Calculated properties

tetragonal SrTiO3 (space group I4/mcm), Ti vacancy (V_Ti), charge -1, spin 1/2, about C1 symmetry, nucleus: Sr with 12 O at 2.49 to 2.90 Å, 2.49 Å from the atom with the most spin
functional: HSE06 hybrid DFT
remark: this charge is never the stable one; the state is in doubt; some of the distortion may be the host's own; the isotropic part lacks core polarization
principal ⁸⁷Sr hyperfine value (smallest in size): -0.21 MHz
principal ⁸⁷Sr hyperfine value (middle in size): 0.76 MHz
principal ⁸⁷Sr hyperfine value (largest in size): 0.81 MHz